- ordered Sn0.5Ge0.5Se in P21/m, sheet, 2 monolayers: GGA-PBEsol CBM depth below vacuum 4.1 eV
- Sc4AlN5 in Immm, (010) surface, 8.9 Å film: HSE03 CBM depth below vacuum 2.8 eV